First-principles data

At the DFT-HSE06 level, MnFeSe2 [P-4m2] (on the lattice of MnFeS2) shows a N(E) within ~0.2 eV of EF of 0.251 states/eV per atom, a DOS spin polarization near EF of 99.32 % and a maximum local spin moment of 4.010 μ_B. At the TPSS level, GeSi5C2 [Amm2] (at 4.5 GPa) shows a N(E) within ~0.2 eV of EF of 0.142 states/eV per atom. According to DFT-PBEsol, Ag8CuNi [Cmmm] (+3% biaxial strain in the (001) plane) (remark: doubtful) has a N(E) within ~0.2 eV of EF of 0.298 states/eV per atom and a strain energy per atom of 8.526 meV atom⁻¹. According to BEEF-vdW, PdNiSn4 [R-3m] has a N(E) within ~0.2 eV of EF of 0.445 states/eV per atom. According to optB86b-vdW, RuPt2AuAl2 [P-4m2] has a N(E) within ~0.2 eV of EF of 0.667 states/eV per atom. According to DFT (LDA), VSnS3Se [P3m1] (on the lattice of VPtS3Se) has a N(E) within ~0.2 eV of EF of 0.425 states/eV per atom, a DOS spin polarization near EF of 17.04 % and a maximum local spin moment of 0.719 μ_B. According to DFT-HSE06, HfZr4 [Immm] (+2% biaxial strain in the (010) plane) has a N(E) within ~0.2 eV of EF of 0.611 states/eV per atom, a strain energy per atom of 11.67 meV atom⁻¹ and a mean in-plane stress σ∥ (positive = tensile) of 3.900 GPa. According to DFT-PBEsol, Nb2VRh [P4/mmm] has a N(E) within ~0.2 eV of EF of 0.886 states/eV per atom and a mean Fermi velocity ⟨vF⟩ of 2.949 10⁵ m/s.